Computed values

Formula  Method  Remark  Result
InAlAs (In content 56.25%)/Al0.375Ga0.625As0.5625Sb0.4375 interface on a (001) InP substrate  HSE06 + spin-orbit coupling  -  conduction-band offset (Al0.375Ga0.625As0.5625Sb0.4375 minus In0.5625Al0.4375As) 0.357 eV; valence-band offset (In0.5625Al0.4375As minus Al0.375Ga0.625As0.5625Sb0.4375) -0.434 eV; calculated Eg(In0.5625Al0.4375As) 1.293 eV; calculated Eg(Al0.375Ga0.625As0.5625Sb0.4375) 1.216 eV
half-Heusler ThNiSn(110) on an orthorhombic PbZrO3(100) substrate  r²SCAN+rVV10 with HSE06 band edges  -  valence-band offset (ThNiSn minus PbZrO3) 2.44 eV; conduction-band offset (ThNiSn minus PbZrO3) -0.86 eV
orthorhombic VB(010) grown on orthorhombic LaYO3(001)  r²SCAN+rVV10  this method failed a lab check: work of separation  work of separation 2.40 J m⁻²
Cr(110) on an Al2O3(11−20) (corundum structure) substrate  r²SCAN+rVV10 with HSE06 band edges  -  Schottky barrier height for electrons 3.36 eV